Computed values

[optB86b-vdW] bilayer of α-In2Se3 (fourfold side down) on α-In2Se3 (fourfold side up) in AcBbA AbBcA stacking, under a vertical pressure of 8 GPa, sites lettered from the bottom, anions in capitals (remark: not checked against measurements; a layer's own planes slip at some shifts, so it may keep its form only by symmetry; the stacking is a saddle in r2SCAN+rVV10 once the layers' own planes may shear; sensitive to the choice of valence shells): energy (enthalpy) relative to AcBbA BcCaB stacking = 648.77 meV per unit cell, interlayer separation measured between the facing planes of atoms = 3.154 Å